Y2Sc3InN6 (P2/m), As substituting for N (next to 4 Sc and 2 Y), 1 in 12; SevenNet-l3i5 (machine-learned potential); substitutional energy: 2.9 eV
ZrNbV4 (F-43m, cubic), Hf-on-Zr substitution, on 1 of 4 sublattice sites; LAK (remark: doubtful: it includes the strain energy of another functional's geometry); substitutional energy: -0.2 eV
bcc In, substitutional Na, on 1 of 32 sublattice sites; DFT-PBEsol (remark: doubtful); substitutional energy: -0.6 eV
GaAl2P2Sb (Imm2), Sn substituting for Sb, 1 in 5; r2SCAN+SOC (remark: doubtful: it includes the strain energy of another functional's geometry); substitutional energy: 1.3 eV